Within r²SCAN+rVV10, trigonal LiTlNbCl₆ (lithium thallium niobium chloride) in P3̄1c is found to have a magnetization M of 0.11 μB/atom.
hexagonal La₃AuAl₃Ge₂ (lanthanum gold aluminum germanide) in P6̄2m was studied in r2SCAN, where its Au–Al nearest-neighbor distance equals 2.76 angstrom, its Al–Ge nearest-neighbor distance equals 2.95 angstrom and its La–Au nearest-neighbor distance equals 3.06 angstrom.
tetragonal Zr₂InSb₃ (zirconium indium antimonide) in P4̄m2 was studied in r2SCAN, where its ⟨q_Bader⟩(Zr) equals 1.43 e, its ⟨q_Bader⟩(In) equals -0.15 e and its ⟨q_Bader⟩(Sb) equals -0.90 e.
BaYAu2 in P4/mmm was studied in r2SCAN, where its real part of the dielectric function at 633 nm equals -1.8 and its imaginary part of the dielectric function at 633 nm equals 6.3.
Lu5Ga3O in I4/mcm was studied in r2SCAN, where its absorptive part of the interband relative permittivity at 3 eV equals 6.7 and its absorptive part of the interband relative permittivity at 5 eV equals 7.2.
Mg3Rh2PdSn3 in P-62m was studied in r2SCAN, where its Fermi-level DOS projected onto Rh 4d orbitals (per eV per Rh atom) equals 0.31, its Fermi-level DOS projected onto Pd 4d orbitals (per eV per Pd atom) equals 0.061, its Fermi-level DOS projected onto Sn 5s orbitals (per eV per Sn atom) equals 0.058 and its Fermi-level DOS projected onto Sn 5p orbitals (per eV per Sn atom) equals 0.21.
BaPt(BO3)2 in R-3 was studied in r2SCAN, where its ⟨q_Bader⟩(Ba) equals 1.68 e, its ⟨q_Bader⟩(Pt) equals 1.75 e, its ⟨q_Bader⟩(B) equals 2.41 e and its ⟨q_Bader⟩(O) equals -1.37 e.
monoclinic Fe₃Na₂O₁₂P₃ in C2/c was studied in r²SCAN+U, where its conduction-band effective mass equals 15.00 m_e.
AgMoSbO6 in P-31c was studied in r2SCAN, where its ⟨q_Bader⟩(Ag) equals 0.85 e, its ⟨q_Bader⟩(Mo) equals 2.83 e, its ⟨q_Bader⟩(Sb) equals 3.06 e and its ⟨q_Bader⟩(O) equals -1.12 e.
Within r2SCAN, BiBeF5 in C2/c is found to have a formation energy per atom of -2.91 eV atom⁻¹.
Within HSE06, orthorhombic TlMnPuSe₃ (thallium manganese plutonium selenide) in Cmcm is found to have a calculated energy band gap of 2.37 eV.
monoclinic Ca-Ir-Cu compound Ca₂IrCu₂ in C2/c was studied in r2SCAN, where its real part of the dielectric function at 633 nm equals -0.59 and its imaginary part of the dielectric function at 633 nm equals 17.